{"compound": "AgCuHgSiS4", "space_group": "I-4", "method": "r²SCAN", "energy spacing of the two uppermost valence bands [eV]": 0.00}
{"compound": "Cs2ScInBr6", "space_group": "R-3", "method": "r2SCAN+rVV10", "energy spacing of the two uppermost valence bands [eV]": 1.43}